Computed values

Crystal	Symmetry	Functional	Result
HgMoTa₂	Fm3̄m	r2SCAN	mean atomic volume 17.8 Å3/atom
Hg₃S₂Se	P31m	PET-OMat-S (machine-learned potential)	Hill shear modulus 15.10 GPa; polycrystalline Young's modulus (Hill) 40.79 GPa; elastic stiffness c11 65.70 GPa; elastic stiffness c12 37.77 GPa; elastic stiffness c13 31.09 GPa; elastic stiffness c33 78.34 GPa